gaseous Nb(NtBu)(NEt2)2 (name: (tert-butylimido)bis(diethylamido)niobium) was studied in binary-encounter-Bethe (BEB) theory on G0W0 levels//ωB97X-D3(BJ) (remark: not checked against measurements), where its σ_max (total electron-impact ionization) equals 50.1 Å² and its position of the maximum in the electron ionisation cross-section equals 71 eV. Within binary-encounter-Bethe (BEB) theory on G0W0 levels//ωB97X-D3(BJ), gaseous AlMe2(PH3) (name: dimethyl(phosphine)aluminium) (remark: this method missed its lab check) is found to have a σ_max (total electron-impact ionization) of 16.1 Å². gaseous InMe(NEt2) (name: (diethylamido)(methyl)indium) was studied in binary-encounter-Bethe (BEB) theory on Hartree-Fock orbitals with an ωB97M-V threshold (remark: this method missed its lab check), where its σ_max (total electron-impact ionization) equals 20.3 Å². Within binary-encounter-Bethe (BEB) theory on G0W0 levels//ωB97X-D3(BJ), gaseous Ru(OH) (name: hydroxoruthenium) (remark: not checked against measurements) is found to have a σ_max (total electron-impact ionization) of 10.1 Å² and a position of the maximum in the electron ionisation cross-section of 72 eV.